HSE06 gives F on O's site next to Ge on Y's site in cubic Y2O3 (Ia-3) (in its lowest form at each charge) (remark: not checked against measurements) a charge-state -1 relaxation volume, Fermi level pinned to the valence band edge of 7.9 Å^3 and a relaxation volume for q = -1, EF at the CBM of 3.3 Å^3.
HSE06 predicts that an yttrium–tungsten defect pair (Y_{Zr}–W_{Hf}) in ordered Hf0.5Zr0.5O2 (Pc) (chemically ordered alloy, most stable configuration at every charge state) (remark: not checked against measurements) has a charge-state -1 relaxation volume, Fermi level pinned to the valence band edge of 4.0 Å^3 and a relaxation volume for q = -1, EF at the CBM of 2.3 Å^3.